an anatase TiO2 supercell of 8 formula units with 1 Lu and 1 Ta substituting for Ti (most stable of the configurations tested, unstressed) was studied in LDA (remark: the same calculation in r2SCAN+rVV10 missed its lab check; these methods wrongly put other TiO2 phases below rutile), where its energy relative to the rutile phase equals -32.0 meV per formula unit.

A substitutional Mo impurity at the Dy site (Mo_Dy) in cubic Dy2O3 (lattice site of multiplicity 8 and Wyckoff letter a, bonded to 6 O, bond lengths averaging 2.28 Å) was studied in r²SCAN with HSE06 band edges, where its highest stable charge equals 3 e.